rev-vdW-DF2 gives an AbbA CbbC bilayer of GaSe-type In$_2$SSe with an Se/Se interface, atomic planes S-In-In-Se-Se-In-In-S from the bottom (stacking written from the bottom layer up, anion sites capitalized) (remark: not checked against measurements; sensitive to the choice of valence shells) an energy vs. the AbbA BaaB stacking of -3.87 meV per unit cell and a distance from the top atomic plane of the lower layer to the bottom atomic plane of the upper layer of 3.008 Å.